Computed values

Task: estimate the r2SCAN0 result for orthorhombic lithium trifluoroberyllate (space group Pbca).
Answer: calculated minimum vertical gap between the valence and conduction bands 12.16 eV, density 2.65 g cm⁻³ and ΔE vs. competing phases -1 meV/atom

Q: What does r2SCANh give for orthorhombic CuZn$_2$GaSe$_4$ (space group Pmn2$_1$)?
A: The calculated minimum vertical gap between the valence and conduction bands is 1.83 eV, the density is 5.41 g cm⁻³ and the ΔE vs. competing phases is 7 meV/atom.

Task: estimate the HSE result for orthorhombic cesium trifluoride (space group Pnnm).
Answer: calculated minimum vertical gap between the valence and conduction bands 4.27 eV

Q: What does r2SCAN+U give for triclinic sodium tetrafluoroferrate (space group P$\bar{1}$)?
A: The calculated minimum vertical gap between the valence and conduction bands is 2.18 eV.